First-principles data

r²SCAN+rVV10 predicts that a Si atom (in C4H12NSi; bonded to 2 H and N, and to Si of the surface) of the adsorbed product of the step Si-H* + SiH2(NEt2)2 → Si-SiH2(NEt2)* + HNEt2 on H/Si0.5Ge0.5(100)-(2×1) with two H per dimer, one on each atom (coverage 0.82 per nm²) (remark: one random arrangement of the alloy; the product may have lower forms) has an interatomic distance between bonded Si and H atoms of 1.49 Å, an interatomic distance between bonded Si and N atoms of 1.71 Å, a Si–Si(surface) bond distance of 2.36 Å and a z − z(top heavy atom of the adsorbate-free surface) of 2.1 Å.

r²SCAN+rVV10 gives a Si atom (in ClH2Si; bonded to 2 H and Cl, and to F of the surface) of reacted SiH2Cl2 (split into ClFH2Si (with F from the slab, with no bond to the surface) and Cl (on Zn)) on wurtzite ZnO(10-10) bearing 11.9 F per nm² after fluorination (coverage 0.75 per nm²) (remark: the surface is metastable, as it has a lower form; other products may be lower) an interatomic distance between bonded Si and H atoms of 1.47 Å, an interatomic distance between bonded Si and Cl atoms of 2.02 Å, a Si–F bond length to the surface of 1.62 Å and a z − z(top heavy atom of the adsorbate-free surface) of 1.7 Å.

r²SCAN+rVV10 predicts that a Si atom (in C4H12NO3Si; bonded to H, O and N, and to O of the surface) of the adsorbed product of the step O-SiH2(NEt2)* + O3 → O-SiH(NEt2)(OOOH)* (earlier: SiH2(NEt2)2 binds at O-H and loses NEt2 as HNEt2) on α-cristobalite SiO2(101) with 4.9 single silanols per nm² (coverage 0.61 per nm²) (remark: the product may have lower forms) has an interatomic distance between bonded Si and H atoms of 1.47 Å, an interatomic distance between bonded Si and O atoms of 1.69 Å, an interatomic distance between bonded Si and N atoms of 1.72 Å, a Si–O bond length to the surface of 1.62 Å and a z − z(top heavy atom of the adsorbate-free surface) of 1.5 Å.